Computed values

When Sn diffusion along the coincidence interface of Cu(111) with N-terminated TiN(111) (matched at 4:3 surface cells, rotated by 30°, TiN strained by -2.4% and -2.4%) is calculated with PBEsol (remark: the same calculation in r2SCAN missed its lab check; an idealized interface), the activation enthalpy of diffusion in the [-101] direction, including any defect formation enthalpy is 1.25 eV, the activation enthalpy of diffusion in the [1-21] direction, including any defect formation enthalpy is 1.25 eV, the change in diffusion activation energy from bulk to boundary (direction of lowest activation energy) is -0.53 eV and the activation energy in the easiest direction minus the bulk value, plus the segregation energy is -0.51 eV.
We ran PBEsol on the band of the antisymmetric Si-N stretch of NH bonded to two Si (one mode per cell) at the reacting site after the step N-H* + MoCl5 → N-MoCl4* + HCl on β-Si$_{3}$N$_{4}$(0001) with 6.0 NH$_{2}$/nm² and 6.0 NH/nm² (slab model with a cell area of 1.5 nm²) (remark: other bonds also changed, which the equation doesn't show; the product may have lower forms) and found that its mean bond distance of the stretching bonds is 1.717 Å.
When the reaction HCOOH* → HCO* + OH* on Ru(0001) precovered with 1.3 cod per nm² (1.59 nm² cell, cod: 1,5-cyclooctadiene) is calculated with harmonic transition-state theory on r2SCAN+rVV10//rev-vdW-DF2 (remark: the same calculation in rev-vdW-DF2 missed its lab check on clean surfaces' barriers; any barrier to entering the layer is left out), the log10 of the unblocked reaction probability per gas-surface encounter at 300 °C (no blocking by the layer) is 0.0.
When the reaction C5H5* → C5H4* + H* (ligand's decomposition on a metal; following CpH → C5H5* + H) on bare Al(111) (1.10 nm² cell) is calculated with r2SCAN+rVV10, the R(C-H) in the transition-state geometry, bond broken is 1.74 Å and the lower bound on the magnitude of the imaginary frequency at the transition state is 1136 cm^-1.
We ran HSE06-D3(BJ)//r2SCAN+rVV10 on the reaction (O)2Zr(NEtMe)2* + H2O → (O)2Zr(NEtMe)(OH)* + HNEtMe (co-reactant's ligand exchange; following O-H* + Zr(NEtMe)4 → O-Zr(NEtMe)3* + HNEtMe and then O-H* + O-Zr(NEtMe)3* → (O)2Zr(NEtMe)2* + HNEtMe; the grafted Zr is bonded to four O of the surface) on hydroxylated monoclinic ZrO2(-111), with 4.5 bridging OH per nm² (1.33 nm² cell) (remark: not checked against measurements; the reference surface relaxed to a lower form) and found that its energy of the separated products relative to the separated reactants, at the best site found is -0.39 eV.
When a vacuum-separated ZrO$_{2}$ (001) slab containing 6 cation layers and constructed from the monoclinic structure (space group P21/c) (2×1 supercell, non-passivated, 2 Ga_Zr and 1 V_O in each 54 Å² cell, dopants placed in the outermost cation layer) is calculated with one-shot HSE06 on r2SCAN+rVV10 orbitals and geometries (remark: not checked against measurements), the energy of solution per Ga ion, β-Ga$_{2}$O$_{3}$ taken up, monoclinic ZrO$_{2}$ given off is 0.013 eV per Ga.
We ran ωB97X-D3(BJ) on the transition state of the gas-phase protolysis MnCp2 + PH3 → Mn(PH2)Cp + CpH (sextet path) and found that its d(Mn–C) of the breaking bond is 2.55 Å, its Mayer bond index of the breaking Mn···C bond is 0.57, its d(H–P) of the breaking bond is 1.76 Å, its Mayer bond index of the breaking H···P bond is 0.43, its Mn···P separation in the nascent bond is 2.43 Å and its Mayer's bond order for the nascent manganese-phosphorus bond is 0.74.
We ran PBEsol + non-self-consistent spin-orbit coupling on rescaled r2SCAN geometries on a free-standing [001] nanowire (d = 0.41 nm) of HfSi$_{2}$ [Cmcm, No. 63] (3 atoms per unit cell, composition HfSi$_{2}$) (remark: functionals differ widely on its moments) and found that its Fermi-level DOS per atom is 0.937 states/(eV atom).
We ran harmonic transition-state theory on rev-vdW-DF2 on H$_{2}$O$_{2}$(ad) → 2 OH(ad) on Rh(111) (CH$_{2}$CHCH$_{2}$ precoverage: 3.0 nm⁻²) (periodic surface cell of 1.01 square nanometres) (remark: this method missed its lab check on clean surfaces' barriers) and found that its log10(k$_{f}$/s⁻¹) at 200 °C is 13.0, its log10(k$_{f}$/s⁻¹) at 300 °C is 13.1, its log10(k$_{f}$/s⁻¹) at 400 °C is 13.1 and its log10 of the reverse reaction rate per site in s⁻¹ at unit coverages and 300 °C is -10.4.
When gaseous SbCl2(NHtBu) (name: (tert-butylamido)dichloroantimony) is calculated with ωB97X-D3(BJ), the zero point energy (ZPE) is 3.850 eV.
We ran HSE06 on $\mathrm{Sn_{P}}$ in ordered In$_{0.25}$Al$_{0.75}$P [P-43m, No. 215] (alloy with ordered site occupancies) and found that its shortest Sn–Al separation, defect charge -1 is 2.54 Å and its displacement of Sn from the lattice site in charge state -1 is 0.05 Å.
When the protonolysis reaction MoO(CH$_{3}$O)$_{3}$Cl(g) + CH$_{3}$OH(g) → MoO(CH$_{3}$O)$_{4}$(g) + HCl(g) is calculated with ωB97X-D3(BJ), the ΔS‡ (298 K, 1 bar, singlet path, vs. separated reactants) is -175.5 J/(mol K) and the vibrational zero-point component of Δ‡H on the singlet PES referenced to the separated reactants is -6.7 kJ/mol.
We ran r2SCAN on cubic zinc-blende GaN with 8.33% of the cations substituted by Li and 8.33% by P (fully relaxed Ga$_{40}$Li$_{4}$P$_{4}$N$_{48}$ supercell, one special quasi-random structure) (remark: not checked against measurements) and found that its cell parameter a is 4.463 Å.
We ran r2SCAN-D4/SMD//B3LYP-D4 on the aqueous oxidation of the Ge-Ge bond of GeH2(GeH3)-GeH3 (a cluster model of germanium) by H2O2 with HF (3 further explicit waters, etchant at 1 mol/L, its parts already together, one-step oxidation) (remark: this method missed its lab check; the change with temperature is unreliable; B3LYP-D4 and ωB97M-V disagree, so the saddle may be misplaced; ωB97M-V's barriers for Ge and SiGe are far above those from measured etch rates) and found that its common logarithm of the transition-state theory (TST) rate per bond per second with 1 molar pre-associated etchant at 80 °C is -3.4.
When Ni(tmeda)Cl2 adsorbed on Al-terminated Ni2Al3(10-11) (tmeda: tetramethylethylenediamine) is calculated with rev-vdW-DF2, the shortest Ni-Al distance (adsorbate Ni, surface Al) is 2.36 Å, the shortest N-Al distance (adsorbate N, surface Al) is 2.28 Å, the shortest Cl-Al distance (adsorbate Cl, surface Al) is 2.31 Å, the nickel–nitrogen bond length in the adsorbate is 2.18 Å, the length of the longest C-N bond within the adsorbed species is 1.50 Å and the adsorbate C–C bond length is 1.52 Å.
We ran r2SCAN on an O atom (bonded to 4 In; 3.52 Å from the defect) at an O vacancy (charge +2; the missing O was bonded to 1 In and 2 Ga; nearest metals Ga at 2.1 Å, Ga at 2.4 Å, Ga at 2.8 Å, In at 3.2 Å and Ga at 3.4 Å) in amorphous In-Ga oxide (In:Ga = 1:2) (remark: not checked against measurements; a learned potential made the glass; includes a lasting rearrangement of the glass; without the cell's charged background, about 0.2 eV higher per unit of positive charge; with the core hole its sign may differ) and found that its initial-state chemical shift of the O 1s binding energy from its mean in the defect-free film is -0.19 eV and its initial-state O 1s core-level binding energy shift relative to the same atom in the defect-free structure is 0.32 eV.
When a Zn atom (in C2H5Zn; bonded to C, and to 3 O of the surface) of the adsorbed product of the step O-H* + ZnEt2 → O-ZnEt* + C2H6 on (-111)-oriented monoclinic HfO$_{2}$ with a hydroxylated surface holding 2.3 terminal OH, 2.3 bridged OH and 2.3 H$_{2}$O per square nanometre (surface coverage 0.76 nm⁻²) is calculated with r2SCAN on r2SCAN+rVV10 geometries (remark: the product may have lower forms), the ground-state QTAIM charge of Zn is 1.06 e, the final-state partial charge on Zn from Bader analysis, including the charge of the core hole is 1.64 e and the ΔN$_{Bader}$ of the adsorbate (core-hole state minus ground state, overestimates charge transfer) is 0.25.
We ran r2SCAN+rVV10 on an S atom (bonded to 4 F, and to 2 Si of the surface) of intact adsorbed SF4 on bare NiSi(010), in the setting Pnma, whose b is the shortest axis (coverage 0.89 per nm²) (remark: the thin slab distorts; the surface is metastable, as it has a lower form; at best metastable, as a reacted form is lower) and found that its smallest bond length d(S–F) is 1.63 Å, its largest bonded S–F distance is 1.87 Å, its shortest adsorbate–surface S–Si distance is 2.43 Å, its maximum S–Si bond distance to the substrate is 2.48 Å and its Δz above the uppermost heavy atom of the adsorbate-free surface is 1.8 Å.
We ran transition-state theory with Eckart tunneling on PW6B95-D3(BJ)//ωB97X-D3(BJ) on the gas-phase ligand exchange PtH2(MeCp)(CH3) + SiH4 → PtH3(MeCp) + SiH3CH3 (remark: not checked against measurements; a far lower saddle may exist) and found that its log₁₀ of the second-order rate constant (cm³ molecule⁻¹ s⁻¹) in the infinite-pressure limit at 100 °C is -41.1, its log₁₀ of the second-order rate constant (cm³ molecule⁻¹ s⁻¹) in the infinite-pressure limit at 200 °C is -35.3, its log₁₀ of the second-order rate constant (cm³ molecule⁻¹ s⁻¹) in the infinite-pressure limit at 300 °C is -31.4 and its log₁₀ of the second-order rate constant (cm³ molecule⁻¹ s⁻¹) in the infinite-pressure limit at 400 °C is -28.7.
We ran PBEsol at r2SCAN's lattice on P on N's site next to interstitial N in wurtzite GaN [P63mc] (charge -1, C1 symmetry, local vibrational mode: the 3rd highest of 3 found about its light atoms, shared by the defect's P and N, in a phonon gap) (remark: its lab check passed, but had no case like this) and found that its harmonic wavenumber is 372 cm^-1.
When Pt in solid solution in Nb$_{2}$N [P-31m, No. 162] (rich limits from the elemental reference phases or the onset of spontaneous vacancy formation, neglecting secondary compound phases) is calculated with optB86b-vdW on r2SCAN geometries (remark: the same calculation in r2SCAN missed its lab check), the equilibrium activation energy Q for diffusion via Nb vacancies in the Nb-rich limit, measured from its lowest-energy site is 5.83 eV and the N-rich equilibrium activation enthalpy of diffusion via V_Nb, with its most stable site as the zero of energy is 4.25 eV.
We ran ωB97X-D3(BJ) on the gas-phase TS for protolytic formation of Mo(OOH)Br$_{3}$ from MoBr$_{4}$ and H$_{2}$O$_{2}$ with release of HBr (on the triplet potential energy surface) and found that its d(Mo–Br) of the breaking bond is 2.71 Å, its Mayer bond index of the breaking Mo···Br bond is 0.57, its d(H–O) of the breaking bond is 1.39 Å, its Mayer bond index of the breaking H···O bond is 0.26, its Mo···O separation in the nascent bond is 2.04 Å and its Mayer's bond order for the nascent molybdenum-oxygen bond is 0.93.
We ran r2SCAN on an O atom (bonded to 1 In, 1 Ga and 2 Zn; 3.12 Å from the defect) at an O vacancy (charge 0; the missing O was bonded to 1 In and 2 Ga; nearest metals Ga at 1.6 Å, Ga at 1.8 Å, In at 2.5 Å, Ga at 3.0 Å and Zn at 3.2 Å) in non-crystalline In–Ga–Zn oxide with [In]:[Ga]:[Zn] = 1:3:2 (remark: such values missed their lab check; a learned potential made the glass) and found that its NQCC C_Q for ¹⁷O is 2.82 MHz and its electric-field-gradient (EFG) asymmetry η is 0.81.
When CdS [P6$_{3}$mc, No. 186] (wurtzite phase, under uniaxial tensile stress in the [2-1-10] direction) is calculated with r2SCAN, the shortest Cd–S bond length at peak stress among bonds present in the unstrained crystal is 2.54 Å and the maximum Cd–S bond length at peak stress (bonds as defined in the unstrained crystal) is 2.66 Å.